Computed values

Crystal, Case, Functional, Remark, net Ir GPC at 100 °C [atoms/nm²]
"thermal ALD of Ir on Ir(111) from Ir(C2H4)2Cp, then CH3CH2I, then H2", "doses: 10 Pa for 2 s then 100 Pa for 10 s then 100 Pa for 10 s, with 5 s purges", a mean-field microkinetic model on r²SCAN+rVV10//rev-vdW-DF2 (worse than guessing on published processes), "this model missed its lab check; the model has no sink for the precursor's carbon, so any that stays limits growth; no growth of Ir; that may be false, as this functional puts deposition too far uphill; not yet steady", 0.00